Calculated properties

r²SCAN predicts that a (001)-oriented surface of zeta-Fe2N-type ditungsten carbide (terminated by a half layer of W, with W beneath and, on the other side, terminated by a half layer of W, with C beneath) has an avg. surface energy γs of 3.38 J/m² and a mean direction-averaged surface stress (tensile positive) of 2.1 N/m.

r²SCAN gives a defect pair of sulfur at a substitutional site and nitrogen at an interstitial site in silicon an ε(1+/0) − Ev of 0.75 eV.